At the r2SCAN level, the (10-10) surface of Mg2LaAu4Zn (space group R-3m) (3.9 Å film) shows a mean distance to the nearest neighbour of 2.706 Å, a distance between the film's outermost nuclei of 3.506 Å and a shortest distance between two atoms of 2.628 Å.

According to PBEsol, the neutral Ti vacancy (V<sub>Ti</sub>) in tetragonal Ti<sub>4</sub>HfN<sub>4</sub> (space group No. 87) (cell size N<sub>atoms</sub> = 36) has a density of states within about 0.4 eV of the Fermi level of 0.404 states/eV per atom.

At the r2SCAN level, the (010) surface of orthorhombic Ni<sub>2</sub>CoVSi<sub>5</sub> (space group No. 44) (7.6 Å slab) shows a density of states within about 0.2 eV of the Fermi level of 0.389 states/eV per atom.

At the HSE06+D3(BJ) level, the neutral W vacancy (Vac<sub>W</sub>) (site 1 of 2) in trigonal TaW<sub>2</sub>VS<sub>8</sub> (space group No. 156) (36-atom supercell, referenced to the pure elements) (remark: doubtful: it includes the strain energy of another functional's geometry) shows a formation energy of 6.25 eV.

According to r2SCAN, a Nb-on-Hf substitution (Nb<sub>Hf</sub>) (10-fold site) in tetragonal In<sub>4</sub>Hf<sub>3</sub> (space group No. 127) (sublattice concentration 1/12) has a lattice constant a of 10.24 Å, a lattice constant c of 3.094 Å, a mean distance from the doped site to its 10 nearest neighbours of 3.026 Å and a change in volume per atom of -0.231 %.

At the WC level, SrPbSn2O6 (space group I-42m) (remark: doubtful: it includes the strain energy of another functional's geometry) shows an energy of mixing from SrSnO3 and PbSnO3 in the I4/mcm structure of -2.213 meV/atom.

According to r2SCAN+SOC, a Pt-on-Ga substitution (Pt<sub>Ga</sub>) in chalcopyrite GaCuTe<sub>2</sub> (sublattice concentration 1/8) (remark: doubtful: it includes the strain energy of another functional's geometry) has a substitution energy of 1.27 eV.

At the r2SCAN level, the neutral C vacancy (V<sub>C</sub>) (site 2 of 4) in monoclinic Ti<sub>5</sub>NbC<sub>6</sub> (space group No. 10) (cell size N<sub>atoms</sub> = 24) shows a mean outward shift of the defect site's first shell of neighbours of 0.083 Å and a largest shift of a host atom of 0.087 Å.

At the r2SCAN level, the (110) surface of orthorhombic Cu<sub>2</sub>Pt<sub>3</sub>Co (space group No. 25) (6.5 Å slab) shows a calculated band gap of 0.00 eV.

According to MACE-MPA-0 (machine-learned potential), PrNi2In (space group Pmma) has a volume of 19.1 Å³ per atom.

At the r2SCAN+D3(BJ) level, the (010) surface of IrAsTe (space group Pca21) (6.2 Å film) shows a surface energy of 1.12 J/m².

At the r2SCAN+SOC level, tetragonal ZrY<sub>2</sub>P<sub>3</sub> (space group No. 139) (remark: doubtful: it includes the strain energy of another functional's geometry) shows a formation energy of -1.74 eV per atom.

According to MACE-MPA-0 (machine-learned potential), tetragonal Ga<sub>2</sub>Mo<sub>2</sub>Ti (space group No. 127) has a lowest optical phonon at the zone centre (negative if imaginary) of 68.56 cm⁻¹.

At the r2SCAN level, a Pt-on-Ni substitution (Pt<sub>Ni</sub>) (next to 2 In, 6 Ni and 3 Sb) in hexagonal SnIn<sub>2</sub>Ni<sub>6</sub>Sb (space group No. 187) (sublattice concentration 1/24) shows a lattice constant a of 4.178 Å, a lattice constant c of 10.34 Å, a mean distance from the doped site to its 11 nearest neighbours of 2.688 Å and a change in volume per atom of 1.675 %.

According to HSE06, a neutral S-on-Pb antisite (site 1 of 7) in Pb7SSe2Te4 (space group P1) (28-atom cell) has a calculated widest gap near the Fermi level of 0.841 eV and a calculated gap between filled and empty levels of 0.841 eV.

According to r2SCAN+rVV10, the (0001) surface of rhombohedral Ni<sub>3</sub>S<sub>2</sub> (9.3 Å slab) (remark: doubtful: it includes the strain energy of another functional's geometry) has a surface energy of 1.70 J/m².